| Compound | Space group | Case | Functional | Remark | Result |
|---|---|---|---|---|---|
| non-crystalline InGaZnO4 formed by cooling at 3 kelvin per picosecond | - | O atom (bonded to 2 In and 1 Zn; 3.26 Å from the defect) at an O vacancy (charge 0; the missing O was bonded to 1 In, 1 Ga and 2 Zn; nearest metals Ga at 1.6 Å, Zn at 1.9 Å, Zn at 2.5 Å, In at 2.5 Å and Ga at 3.5 Å) | LAK on r2SCAN geometries | such values missed their lab check; a learned potential made the glass | quadrupole coupling C_Q of ¹⁷O 5.22 MHz |
| gaseous BCl(OH)2⁺ | - | doublet, cation of: chlorodihydroxyborane | ωB97X-D3(BJ) | - | zero-point energy 0.897 eV; lowest harmonic wavenumber 200 cm-1; highest harmonic wavenumber 3836 cm-1 |
| amorphous Ga2O3 | - | O atom (bonded to 3 Ga; 3.00 Å from the defect) at an O vacancy (charge +2; the missing O was bonded to 3 Ga; nearest metals Ga at 2.4 Å, Ga at 2.4 Å, Ga at 3.0 Å, Ga at 3.2 Å and Ga at 3.5 Å) | LAK on r2SCAN geometries | such values missed their lab check; a learned potential made the glass; includes a lasting rearrangement of the glass | quadrupole coupling C_Q of ¹⁷O 4.47 MHz |
| vacuum-separated HfO2 (011) slab containing 8 cation planes and constructed from the non-centrosymmetric orthorhombic structure (space group Pca2_1) | - | polarization axis c, -3% applied biaxial strain, adsorbate-free | LDA on r2SCAN+rVV10 geometries | not checked against measurements; includes the effect of the field from its faces' net charge; it may have no barrier to the lower form; only metastable | excess energy per surface area (mean of both faces, relative to the equally strained crystal) 2.404 J/m²; energy relative to the bulk monoclinic (P21/c) phase without strain 743.4 meV per cation |
| SrTiO3 with the perovskite structure | - | epitaxial (001) film, -1% in-plane biaxial strain, I4cm symmetry | r2SCAN+rVV10 | not checked against measurements | mean bond length of Sr 2.724 Å; shortest bond of Sr 2.598 Å; effective coordination number of Sr 11.4; largest displacement of Sr from its ideal site 0.05 Å; mean bond length of Ti 1.943 Å; shortest bond of Ti 1.894 Å |
| clean (100)-oriented TiN surface | - | reaction [C4H9O3P]H* + RuO4 → [C4H9O3P]ORuO2(OH)* at a full inhibitor layer of butylphosphonic acid (bound by BuPO3H2 → PC4H10O3* + ½ H2; 5.6 per nm²), A = 1.78 nm², P = 10 Pa | transition-state theory on rev-vdW-DF2//r2SCAN+rVV10 | not checked against measurements; an unconfirmed saddle; its electronic state is in doubt; with estimated vibrations | log10 of the reverse rate constant in s⁻¹ (250 °C) -5.5; log10 of the reaction probability per collision (250 °C) -12.0 |
| gas-phase dissociative electron attachment e⁻ + SiH3(CH2Ph) → SiH2(CH2Ph) + H⁻ | - | - | B2GP-PLYP-D3(BJ)//ωB97X-D3(BJ) | not checked against measurements | thermochemical threshold energy at 0 K 3.32 eV |
| tungsten semicarbide | P-31m | vacancy-assisted cobalt migration, W-substitutional, in a pair with V_W, rich limits at Δμ_i = 0 or zero vacancy formation energy, whichever is reached first, without other compounds | PBEsol on r2SCAN geometries | the same calculation in r2SCAN missed its lab check; a lower path may be missing; diffusion in real samples may be far faster | activation energy of diffusion with equilibrium vacancies (W-rich) 4.33 eV; activation energy of diffusion with equilibrium vacancies (C-rich) 4.22 eV |
| SrIn3 | P63/mmc | r2SCAN structure | PBEsol + Boltzmann transport with a constant mean free path | the same calculation in r2SCAN missed its lab check | apparent carrier density from the size of the mean Hall coefficient at 295 K 1.74 ×10²² cm⁻³; Hall mobility at 295 K per nm of mean free path 2.60 cm²/(V s) |
| amorphous In-Ga-Zn oxide (In:Ga:Zn = 10:1:1) | - | O atom (bonded to 2 In and 1 Ga; 3.70 Å from the defect) at an O vacancy (charge 0; the missing O was bonded to 3 In; nearest metals In at 1.9 Å, In at 2.0 Å, In at 2.3 Å, In at 3.5 Å and In at 3.8 Å) | r2SCAN | not checked against measurements; a learned potential made the glass; it may ionize in a larger cell; with the core hole its sign may differ | initial-state O 1s binding-energy shift (relative to its element's mean in the defect-free film) 0.13 eV; initial-state O 1s binding-energy shift (relative to the same atom without the defect) -0.04 eV |
| pristine α-Al2O3(0001) | - | intact adsorbed N2O, 0.73 nm⁻² coverage | r2SCAN on r2SCAN+rVV10 geometries | - | shift of the vacuum level by the adsorbate (relative to the adsorbate-free surface) -0.36 eV |
| amorphous Si3N4 with an amorphous Al2O3 overlayer | - | mean line of the regular Al atoms inside the amorphous Al2O3 in a stack | PBEsol on HSE06 geometries | one small model of the interface; the frozen core made Al's shifts 12% off in test molecules | standard deviation over atoms of the initial-state Al 2p shift 0.28 eV |
| titanium-doped Hf0.5Zr0.5O2 in the polar Pca2_1 phase, Ti on 6.25% of cation sites | - | (111) film, +3% biaxial strain, Hf15Zr15Ti2O64 SQS cell, homogeneous polarization switching via the tetragonal phase | LDA | not checked against measurements | switching barrier 28.6 meV per formula unit; energy of the reversed state relative to the start, with the dopants left in place 4.6 meV per formula unit; spontaneous polarization (half the charge switched along c) 45.9 μC/cm² |
| amorphous In-Zn oxide (In:Zn = 1:2) | - | In atom (bonded to 6 O; 2.62 Å from the defect) at interstitial H (charge -1; as H on metal; nearest metals Zn at 1.5 Å, In at 2.2 Å, Zn at 2.5 Å, In at 2.6 Å and Zn at 2.8 Å) | r2SCAN | not checked against measurements; a learned potential made the glass; usually not the lowest form at this charge; includes a lasting rearrangement of the glass; without the cell's charged background, about 0.2 eV higher per unit of positive charge; with the core hole its sign may differ | initial-state In 1s binding-energy shift (relative to its element's mean in the defect-free film) 0.14 eV; initial-state In 1s binding-energy shift (relative to the same atom without the defect) 0.10 eV |
| gaseous AlMe2(OtBu) | - | name: (tert-butoxo)dimethylaluminium | ωB97M-V//ωB97X-D3(BJ) | not checked against measurements | vertical ionization energy 9.49 eV; adiabatic ionization energy 8.90 eV |
| step in which adsorbed TaBr5 and adsorbed AlI3 react to give adsorbed AlBrI3 and adsorbed TaBr4 on Al-terminated Al3Ta(110) | - | - | RPBE//rev-vdW-DF2 | further bonds break past the saddle | activation barrier from the separately adsorbed reactants 1.14 eV |
| bare NiSi(010), in the setting Pnma, whose b is the shortest axis | - | surface Si atom (bonded to 4 Ni and Si, and to C of the adsorbate; 0.2 Å above the adsorbate-free surface's top heavy atom; one of 3 alike) beside intact adsorbed aniline, coverage 0.89 per nm² | r2SCAN on r2SCAN+rVV10 geometries | the thin slab distorts; the surface is metastable, as it has a lower form | Bader charge of Si (ground state) 0.71 e; Bader charge of Si (with the core hole, counting its charge) -0.21 e; range of the initial-state Si 2p3/2 shifts over the like atoms (highest less lowest) 0.20 eV |
| reaction Ru(CH3)Cp(CO)2* + H* → Ru(CH3)(CO)2* + CpH* on Ru(0001) | - | - | RPBE//rev-vdW-DF2 | only an estimate, as no saddle converged | activation barrier from the separately adsorbed reactants 1.00 eV |
| gaseous GaCl2(NC4H8) | - | name: dichloro(pyrrolidino)gallium | binary-encounter-Bethe (BEB) theory on Hartree-Fock orbitals with an ωB97M-V threshold | not checked against measurements | peak total electron-impact ionization cross section 20.1 Å²; electron energy at the peak of the ionization cross section 76 eV |
| O vacancy in amorphous In–Zn–O with a cation ratio In:Zn of 5:1 | - | 174-atom model no. 4 | DD-PBE0 + transition-state theory with r2SCAN prefactors | a learned potential made the glass; not checked against measurements; corrected for the glass's own relaxation | activation energy of the defect's diffusivity (charge +2, 100 to 400 °C) 1.17 eV; log10 of the diffusivity's Arrhenius prefactor in cm²/s (charge +2, 100 to 400 °C) -2.3 |
| amorphous In-Ga-Zn oxide (In:Ga:Zn = 4:1:1) | - | In atom (bonded to 6 O at 2.06 to 2.36 Å), defect-free, quenched sample 3 | r2SCAN | such values missed their lab check, which had only other elements; a learned potential made the glass | quadrupole coupling C_Q of ¹¹⁵In -169 MHz; field-gradient asymmetry η 0.37 |
| Al3Ni | Pnma | interstitial Al, having pushed one Ni off its site | r2SCAN | - | relaxation volume (192-site supercell) 20.2 Å³; distance from the defect atom to the nearest Ni atom 2.42 Å |
| Mo(110), with half a layer of O in threefold hollows (2×1) | - | surface Mo atom (bonded to O and 10 Mo, and to N of the adsorbate; 1.2 Å below the adsorbate-free surface's top heavy atom) beside adsorbed atomic N, coverage 0.89 per nm² | r2SCAN+rVV10 | - | bond length Mo-O 2.07 Å; shortest bond length Mo-Mo 2.66 Å; longest bond length Mo-Mo 3.25 Å; bond length Mo-N (to the adsorbate) 2.16 Å |
| fluorinated bixbyite In2O3(111), with 3.4 F per nm² | - | ligand transfer F* + HI → I* + HF, which hands I to a top In atom (originally bonded to 3 O and 3 F), 1.78 nm² cell | r2SCAN+rVV10 | - | I-In distance at the transition state (a bond that the reaction forms) 3.25 Å; H-F distance at the transition state (a bond that the reaction forms) 1.33 Å; H-I distance at the transition state (a bond that the reaction breaks) 1.74 Å; F-In distance at the transition state (a bond that the reaction breaks) 2.91 Å; lower bound on the transition state's imaginary frequency 150 cm-1 |
| the gas-phase reaction Ti(OEt)4 + HF → TiF(OEt)3 + EtOH | - | - | ωB97M(2)//PBE0-D3(BJ) | not checked against measurements; the reactants first form a complex; the barrier from the reactants' complex may be much higher | activation enthalpy at 298 K (one step, from separated reactants) -30.2 kJ/mol |
| second intermediate in the aqueous cleavage of the Ti-N bond of Ti(OH)3-NHTi(OH)3 (a cluster model of the oxidised surface of a nitride of Ti) by H2O2 (keeping its O-O bond) | - | 3 further explicit waters, etchant at 1 mol/L, a path on which the metal first binds the new group; at this point: with the bond whole and a new group other than water on the metal | B3LYP-D4/C-PCM | - | Ti-N distance (bond to the leaving group) 2.096 Å |
| diamond cubic elemental silicon | Fd-3m | complex of a carbon substitutional and a gold substitutional (C_Si–Au_Si), in the q = +1 charge state | r2SCAN | such values missed their lab check; one k-point can split like atoms by about 0.3 eV; the frozen core may make Si's shifts 10 to 20% too large | initial-state Si 2p binding-energy shift from the perfect crystal (one atom 2.5 Å from the defect's centre, the lower in value of 2 sorts there) 0.56 eV; initial-state Si 2p binding-energy shift from the perfect crystal (mean over 2 atoms 2.5 Å from the defect's centre, the higher in value of 2 sorts there) 0.66 eV; initial-state Si 2p binding-energy shift from the perfect crystal (one atom 3.2 Å from the defect's centre, the lower in value of 2 sorts there) 0.74 eV; initial-state Si 2p binding-energy shift from the perfect crystal (mean over 2 atoms 3.2 Å from the defect's centre, the higher in value of 2 sorts there) 0.84 eV; initial-state Si 2p binding-energy shift from the perfect crystal (mean over 5 atoms 3.8 Å from the defect's centre) 0.22 eV; initial-state Si 2p binding-energy shift from the perfect crystal (mean over 2 atoms 4.1 Å from the defect's centre) 0.35 eV |
| solid Cu2(C6H10)2(C2O4) (C6H10 has SMILES CCC#CCC, C2O4 has SMILES O=C([O-])C(=O)[O-]) | - | molecular solid crystallizing in P21/c, primitive cell containing 2 formula units | r2SCAN-D4//rev-vdW-DF2 | the same calculation in rev-vdW-DF2 missed its lab check on differences between like compounds; melting and decomposition are ignored; this method overstates metal-organics' vapor pressures, on average over tenfold | log10 of the vapor pressure in Pa (25 °C) -9.0; log10 of the vapor pressure in Pa (150 °C) -0.2; log10 of the vapor pressure in Pa (200 °C) 2.0; log10 of the vapor pressure in Pa (250 °C) 3.7; sublimation temperature at a vapor pressure of 1 Torr 477 K |
| reaction Al(hfac)Cl* → Al(hfac)* + Cl* on Al-terminated θ-CuAl2(001) | - | hfac: hexafluoroacetylacetonate | harmonic transition-state theory on optB88-vdW//rev-vdW-DF2 | the same calculation in rev-vdW-DF2 missed its lab check on barriers | log10 of the forward rate constant in s⁻¹ (200 °C) 4.8; log10 of the forward rate constant in s⁻¹ (300 °C) 6.2; log10 of the forward rate constant in s⁻¹ (400 °C) 7.2; log10 of the backward rate constant in s⁻¹ (300 °C, per site at unit coverages) 12.1 |
| the aqueous cleavage of the Sn-O bond of Sn(OH)3-OZn(OH)(H2O)2 (a cluster model of an oxide of In, Ga, Zn or Sn, such as IGZO or ITO) by H3PO4 | - | 3 further explicit waters, etchant at 1 mol/L, a path on which the metal first binds the new group | LC-ωPBE-D3(BJ)/SMD//B3LYP-D4 | this method missed its lab check; no saddle was found, so a constrained structure stands in for it; includes the metal's uptake of water; the metal may hold too few waters; forms with a further bridge, which can be much lower, were left out | Gibbs energy of the first transition state relative to the separated reactants (Sn-O forms, 25 °C) -96.0 kJ/mol |
| the aqueous oxidation of the Si-Si bond of SiH3-SiH3 (a cluster model of silicon) by H2O2 | - | 3 further explicit waters, etchant at 1 mol/L, multistep oxidation | LC-ωPBE-D3(BJ)/SMD//B3LYP-D4 | this method missed its lab check | Gibbs energy barrier at 25 °C (largest rise from the reactants or any minimum reached first) 157.5 kJ/mol; log10 of the Eyring rate per bond in s⁻¹ (25 °C, 1 mol/L of etchant) -14.8 |
| RhH(PF3)3* → Rh(PF3)3* + H* step on the Si-terminated RhSi(011) slab (MnP prototype, axes b < a < c) | - | - | harmonic transition-state theory on RPBE//rev-vdW-DF2 | - | log10 of the forward rate constant in s⁻¹ (200 °C) 12.8; log10 of the forward rate constant in s⁻¹ (300 °C) 12.9; log10 of the forward rate constant in s⁻¹ (400 °C) 12.9; log10 of the backward rate constant in s⁻¹ (300 °C, per site at unit coverages) 9.6 |